tetragonal spinel ZnMn2O4 by r2SCAN+rVV10 (remark: the highest polar mode's) → TO phonon at Γ 619 cm⁻¹
rock-salt MgS (Fm-3m, cubic) by DFT-LDA → TO phonon at Γ 252 cm⁻¹ [observed: zone-centre TO phonon 251 cm⁻¹ (NaCl type)]
rock-salt YbS (Fm-3m, cubic) by SCAN → TO phonon at Γ 232 cm⁻¹ [observed: zone-centre TO phonon 199 cm⁻¹ (IR)]
delafossite LaCuO2 (R-3m, rhombohedral) by r2SCAN+rVV10 (remark: the highest polar mode's) → TO phonon at Γ 625 cm⁻¹
rock-salt InTe by DFT (PBE) → TO phonon at Γ 77.0 cm⁻¹
bromellite (BeO) by revPBE (remark: the highest polar mode's) → TO phonon at Γ 688 cm⁻¹ [observed: zone-centre TO phonon 682 cm⁻¹ (wurtzite (bromellite), A1)]
alpha-CsCl (Pm-3m) by rVV10 → TO phonon at Γ 105 cm⁻¹ [observed: zone-centre TO phonon 101 cm⁻¹ (table mostly at 300 K)]
Li2ZrF6 (P-31m, trigonal) by RPBE (remark: the highest polar mode's) → TO phonon at Γ 454 cm⁻¹
rock-salt PbS by r2SCAN meta-GGA → TO phonon at Γ 41.4 cm⁻¹ [observed: zone-centre TO phonon 67 cm⁻¹ (NaCl type, 77 K)]
tetragonal Na3PS4 by B3LYP (remark: the highest polar mode's) → TO phonon at Γ 550 cm⁻¹
rock-salt SrS (Fm-3m) by OFR2 → TO phonon at Γ 188 cm⁻¹ [observed: zone-centre TO phonon 194 cm⁻¹ (NaCl type)]
AlN (F-43m, cubic) by BEEF-vdW → TO phonon at Γ 639 cm⁻¹ [observed: zone-centre TO phonon 655 cm⁻¹ (zincblende)]